First-principles data

crystal	space group	case	experiment	functional	result
Ca$_3$Mn$_2$P$_4$	C2/m	-	-	r2SCAN	net spin moment 0.0 μB/atom
ZnBeO$_2$	I$\bar{4}$2d	temperature: 300, grain: 20	-	r2SCAN	lattice contribution to the thermal conductivity at 300 K, maximized over direction (Boltzmann equation, r2SCAN functional) 28.20 W/(m K); κ$_L$ (avg., isotopically pure, 300 K, r2SCAN-BTE) 28.18 W/(m K); relative weight of four-phonon processes in the scattering of heat-conducting phonons at 300 K (r2SCAN Boltzmann transport) 4.2 %; cutoff MFP giving half of the total lattice thermal conductivity at 300 K by the BTE with the r2SCAN meta-GGA 155.4 nm; lattice thermal conductivity along the a axis at 300 K from the Boltzmann transport equation with r2SCAN 28.20 W/(m K); lattice thermal conductivity along the b axis at 300 K (BTE, r2SCAN) 28.20 W/(m K)
bismuth orthoniobate	Pnna	-	-	HSE06	highest principal lattice thermal conductivity at 300 K from the Peierls–Boltzmann equation with the HSE06 hybrid functional 3.32 W/(m K)
Mg$_6$As$_3$P	P$\bar{3}$m1	temperature: 300	-	derived from AMSET without the carriers' screening of phonons (r2SCAN's bands fitted to HSE06's, with spin-orbit coupling), and from the phonons' Boltzmann equation (r2SCAN+rVV10)	n-type zT_max at 900 K with κ$_{lat}$ extrapolated from 300 K 1.89
aragonite-type strontium carbonate	-	(101) surface plane	-	r2SCAN	ionization potential 5.5 eV
HgZnGeTe4	I-4	temperature: 600, bands: hse06, carriers: electrons, doping: 19	-	AMSET without the carriers' screening of phonons (r2SCAN's bands fitted to HSE06's, with spin-orbit coupling)	S (AMSET, n$_e$ = 10¹⁹ cm⁻³, T = 600 K) -299 μV K⁻¹; peak n-type thermoelectric power factor S²σ at 600 K from AMSET 13.2 μW/(cm K²); AMSET-calculated best-axis power factor (PF) at 600 K, maximized over electron concentration 14.9 μW/(cm K²); AMSET n-type PF_best/PF_worst at 600 K and the optimal doping for the best axis 1.5; maximum figure of merit zT under electron doping at 600 K using an assumed lattice thermal conductivity 0.57
Fe2Cr3O12	R-3	-	-	r2SCAN+U	maximum on-site magnetic moment 3.98 μB; magnetisation μ$_{0M}$ 0.00 T; min(E$_{non}$-FM) − E$_{FM}$ -8 meV per magnetic atom
bismuth orthoarsenate	P2$_1$/m	-	-	r2SCAN+rVV10	bulk modulus B$_0$ 58 GPa
Nb$_3$MoB$_8$	P6/mmm	-	-	r2SCAN	cell volume per atom 9 Å³/atom
Zn$_3$GaAl$_4$	P3m1	-	-	G₀W₀@r2SCAN	G0W0 quasiparticle lifetime of electrons 2 eV above the Fermi level 14.2 fs; hot-electron inelastic mean free path at 2 eV calculated with G0W0 19.5 nm; hot-electron inelastic mean free path at 5 eV calculated with G0W0 4.3 nm; quasihole lifetime at 2 eV from one-shot GW 12.2 fs; G0W0 hole inelastic mean free path at 2 eV 14.7 nm
RbKBi$_2$O$_6$	Fm$\bar{3}$m	-	-	r2SCAN	enthalpy of formation -1.2 eV per atom
β-MnS	F-43m	-	MnS (alabandite, Fm-3m): bulk modulus 81 GPa (isothermal, static compression)	hybrid HSE06, Reuss's bound at 300 K	Reuss bulk modulus B$_R$ at 300 K (HSE06) 58.3 GPa